{"compound": "Al2O3 on (0001)-oriented Al0.25Ga0.75N", "system": "N vacancy (charge -1; 4.0 Å into the Al0.25Ga0.75N from the interface at the Ga face (0001) of Al0.25Ga0.75N; nearest its centre are Al at 1.8 Å, Ga at 1.8 Å and Ga at 1.9 Å) in a stack", "method": "PBEsol on HSE06 geometries", "remark": "atoms' shifts narrowly missed their lab check; one small model of the interface; the glass has partly ordered", "initial-state contribution to the defect-induced N 1s binding-energy shift ΔEB of an individual atom 3.3 Å from the defect center (algebraically largest of 3 distinct shifts at that distance) [eV]": -0.42, "defect-induced initial-state N 1s CLS of a single atom at 3.4 Å from the centre of the defect [eV]": -0.78}
{"compound": "Al2O3 on (0001)-oriented GaN", "system": "Ga vacancy (charge -3; 4.2 Å into the GaN from the interface at the N face (000-1) of GaN; nearest its centre are N at 2.1 Å, N at 2.2 Å and N at 2.2 Å) in a stack", "method": "PBEsol on HSE06 geometries", "remark": "atoms' shifts narrowly missed their lab check; one small model of the interface; the glass has partly ordered", "defect-induced initial-state N 1s CLS of a single atom at 2.1 Å from the centre of the defect [eV]": -2.46, "defect-induced initial-state N 1s binding-energy shift averaged over 2 atoms 2.2 Å from the defect center [eV]": -2.43, "defect-induced initial-state N 1s CLS of a single atom at 2.3 Å from the centre of the defect [eV]": -2.34, "defect-induced initial-state Ga 2p CLS of a single atom at 3.0 Å from the centre of the defect [eV]": -1.37, "average initial-state Ga 2p BE shift due to the defect for the 6 atoms in the lower-valued of 2 groups 3.1 Å from its center [eV]": -1.32, "change in Ga 2p binding energy on introducing the defect (initial-state model, 2-atom average for the higher-valued of 2 kinds of site 3.1 Å from the defect centre) [eV]": -1.27}
{"compound": "Si3N4 on (001) silicon", "system": "interstitial H (charge +1; 4.2 Å into the amorphous Si3N4 from the interface; nearest its centre are H at 0.0 Å, N at 1.0 Å and N at 2.1 Å) in a stack", "method": "PBEsol on HSE06 geometries", "remark": "atoms' shifts narrowly missed their lab check; one small model of the interface", "defect-induced initial-state N 1s CLS of a single atom at 3.2 Å from the centre of the defect [eV]": 0.28, "defect-induced initial-state Si 2p CLS of a single atom at 3.4 Å from the centre of the defect [eV]": 0.76, "defect-induced initial-state N 1s CLS of a single atom at 3.4 Å from the centre of the defect [eV]": 0.76}
{"compound": "Si3N4 on the polar faces of GaN", "system": "N dangling bond (backed by two Si and one Ga) (charge 0; spin moment 1 μB; 1.2 Å into the amorphous Si3N4 from the interface at the Ga face (0001) of GaN; nearest its centre are N at 0.0 Å, Si at 1.7 Å and Si at 1.8 Å) in a stack", "method": "PBEsol on HSE06 geometries", "remark": "atoms' shifts narrowly missed their lab check; one small model of the interface; the carrier is trapped on other atoms nearby", "defect-induced N 1s BE shift without final-state effects (one atom 2.8 Å from the defect center, higher signed value of the 2 site types there) [eV]": -0.04, "average initial-state N 1s BE shift due to the defect for the 2 atoms in the lower-valued of 2 groups 2.9 Å from its center [eV]": -0.14, "defect-induced N 1s BE shift without final-state effects (one atom 2.9 Å from the defect center, higher signed value of the 2 site types there) [eV]": -0.07, "defect-induced initial-state N 1s CLS of a single atom at 3.0 Å from the centre of the defect [eV]": -0.01, "defect-induced initial-state Ga 2p CLS of a single atom at 3.0 Å from the centre of the defect [eV]": 0.00, "defect-induced initial-state N 1s CLS of a single atom at 3.1 Å from the centre of the defect [eV]": -0.16}
{"compound": "layer of SiO2 on top of Si3N4", "system": "interstitial O (charge -2; 2.6 Å into the amorphous Si3N4 from the interface; nearest its centre are O at 0.0 Å, Si at 1.6 Å and Si at 1.8 Å) in a stack", "method": "PBEsol on HSE06 geometries", "remark": "atoms' shifts narrowly missed their lab check; one small model of the interface", "defect-induced initial-state N 1s CLS of a single atom at 3.3 Å from the centre of the defect [eV]": -0.96, "defect-induced initial-state O 1s CLS of a single atom at 3.4 Å from the centre of the defect [eV]": -0.62, "defect-induced initial-state N 1s CLS of a single atom at 3.4 Å from the centre of the defect [eV]": -0.72}